Q: What does MACE-MPA-0 (machine-learned potential) give for CaIrGa6 (P4/mmm, #123)?
A: The wavenumber of the lowest-lying optical phonon at the Brillouin zone centre (negative if imaginary) is 54.02 cm-1.

Q: What does LDA give for RhPtNiGa (F-43m, #216)?
A: The wavenumber of the lowest-lying optical phonon at the Brillouin zone centre (negative if imaginary) is 138.2 cm-1.

Q: What does MACE-MPA-0 (machine-learned potential) give for HAlSeO5 (C2/c, #15)?
A: The wavenumber of the lowest-lying optical phonon at the Brillouin zone centre (negative if imaginary) is 68.69 cm-1.

Q: What does MACE-MPA-0 (machine-learned potential) give for Au4CuGa (Cmmm, #65)?
A: The wavenumber of the lowest-lying optical phonon at the Brillouin zone centre (negative if imaginary) is 55.33 cm-1.

Q: What does PET-OMat-S (machine-learned potential) give for Cd4SSeTe2 (C2/m, #12)?
A: The wavenumber of the lowest-lying optical phonon at the Brillouin zone centre (negative if imaginary) is -38.83 cm-1.

Task: estimate the PBEsol result for AlB2P2Sb (P3m1, #156).
Answer: wavenumber of the lowest-lying optical phonon at the Brillouin zone centre (negative if imaginary) 93.04 cm-1

Q: What does optB88-vdW give for CsRhS2 (R3m, #160)?
A: The wavenumber of the lowest-lying optical phonon at the Brillouin zone centre (negative if imaginary) is 73.58 cm-1.

Q: What does HSE06+D3(BJ) give for C4H8N10O8 (P-1)?
A: The wavenumber of the lowest-lying optical phonon at the Brillouin zone centre (negative if imaginary) is 50.81 cm-1.